DFT results

Formula  Space group  Functional  Mean hole effective mass mh* [m₀]
GeSiAs2  P63/mmc  r2SCAN+rVV10, averaged at 300 K  0.25